{"compound": "non-crystalline SiO2 bearing 4.1 surface OH groups per nm²", "system": "reaction O-H* + O-SiMe(OMe)2* → (O)2SiMe(OMe)* + MeOH (later ligand exchange; following O-H* + SiMe(OMe)3 → O-SiMe(OMe)2* + MeOH; the grafted Si is bonded to one O of the surface), 1.45 nm² cell", "method": "HSE06-D3(BJ)//r2SCAN+rVV10", "remark": "one patch of a glass that a learned potential made", "vacuum-aligned lowest empty level of the slab after reaction and purge of any gaseous product [eV]": -1.25}
{"compound": "gas-phase protolysis of the aluminum complex Al(CH3CH(CH3)O)(CH3)2 by CH3OH to give Al(CH3CH(CH3)O)(CH3O)(CH3) + CH4", "method": "ωB97M-V//ωB97X-D3(BJ)", "remark": "this method missed its lab check on activation energies", "Δ‡H at 298 K (singlet PES, referenced to separated reactants) [kJ/mol]": -14.9}
{"compound": "germanium dangling bond back-bonded to three germanium atoms near the interface of GeO2 with Ge(001)", "system": "1.5 Å into the Ge from interface 2, total charge 0, reaction: Ge• + NH3 → Ge-NH2 + H", "method": "r2SCAN + transition-state theory with a kT/h prefactor", "remark": "one path at one site in one model; the bonds that change differ from those named; the released atom ends up bonded, not free; an end point may not be fully relaxed; may include a change elsewhere in the stack; not checked against measurements", "log10 kr (s⁻¹, ZPE-corrected, T = 125 °C)": 0.3, "log10 kr (s⁻¹, ZPE-corrected, T = 400 °C)": 5.7}
{"compound": "tetragonal titanium aluminide", "space_group": "P4/mmm, tetragonal", "system": "Br interstitial (Br_i), most stable site, Br next to 2 Al and 4 Ti, host Al displaced off the lattice sites, Br taken from Br2 gas", "method": "r2SCAN", "remark": "not checked against measurements; run without spin, though r2SCAN would give the crystal moments", "energy of solution ΔE_sol (ZPE not included) [eV]": 3.93, "heat of solution with zero-point correction [eV]": 3.97}
{"compound": "gas-phase reaction MoCl5 + cyclo[OSiH2OSiH2OSiH2OSiH2] → Mo(OSiH2OSiH2OSiH2OSiH2Cl)Cl4", "system": "second reactant: a molecular model of a siloxane ring of four Si; surface modeled: silica", "method": "PW6B95-D3(BJ)//ωB97X-D3(BJ)", "remark": "not checked against measurements; the new group bends back onto the metal, which a surface may not allow", "enthalpy change of the reaction at 298 K [kJ/mol]": -55.7}
{"compound": "SiH4 on CO-covered, Si-terminated Mo3Si(110) (CO coverage 3.0 nm⁻²)", "system": "1.35 nm² cell", "method": "r2SCAN+rVV10//rev-vdW-DF2", "remark": "the same calculation in rev-vdW-DF2 missed its lab check on clean surfaces", "energy of adsorption (negative = exothermic) [eV]": -1.51, "adsorption energy penalty vs. the clean surface (positive = weaker binding) [eV]": 0.01}
{"compound": "10-cation-layer free-standing slab of F-43m zinc blende GaN bounded by (110) faces", "system": "indexed on a 4.5 × 4.5 × 4.5 Å cell, 2×2 cell, with 6 H2O taken up on each face per 57 Å² cell", "method": "PBEsol on r2SCAN+rVV10 geometries", "remark": "not checked against measurements", "excess energy over bulk wurtzite (space group P63mc) and isolated H2O at 0 K [meV per cation]": -167.9, "relative energy of the parent bulk structure with respect to wurtzite (P63mc) [meV per cation]": 11.9}
{"compound": "non-crystalline Ga-Zn oxide of metal composition Ga:Zn = 2:1", "system": "Ga atom (bonded to 4 O; 3.56 Å from the defect) at an O vacancy holding one H (charge +1; as H on metal; the missing O was bonded to 2 Ga and 1 Zn; nearest metals Ga at 1.6 Å, Zn at 2.4 Å, Ga at 2.4 Å, Ga at 3.1 Å and Ga at 3.1 Å)", "method": "HSE06 on r2SCAN geometries", "remark": "such values missed their lab check; a learned potential made the glass", "⁷¹Ga NMR quadrupolar coupling parameter C_Q [MHz]": 26.7}